First-principles data

Calculations on the initial uptake of bis(ethylcyclopentadienyl)ruthenium after the inhibitor butanethiol (100 Pa; a layer with a one-molecule gap in each cell wherever it stays) on wurtzite CoO(0001) with 5.7 bridging OH per nm² (a model of cobalt's native oxide) versus methylated amorphous SiO2 (a model of SiOCH), with 2.8 Si-CH3 and 1.4 OH per nm² (p_precursor = 10 Pa) with transition-state theory on rev-vdW-DF2//r²SCAN+rVV10 (no better than guessing on published processes) (remark: this method missed its lab check on sticking probabilities; first steps on ideal surfaces, not a film's selectivity; one patch of a glass that a learned potential made; the slab may have a lower form; this approach missed its lab check on selectivity; this method nearly closes the oxide's gap; uptake on SiOCH may be too high; uptake on oxidised Co may be too low) yield a log10 of the uptake rate on oxidised Co over that on SiOCH at 250 °C of -14.1 and a log10 of the uptake rate on oxidised Co over that on SiOCH at 350 °C of -12.6.